DFT results

Ir4CuNi3 in P-1 by PBEsol → volume per atom 12.6 Å^3/atom
MoOBr2 in C2/m, at 2 GPa by r2SCAN+rVV10 → density of states within about 0.2 eV of the Fermi energy 0.372 states/eV per atom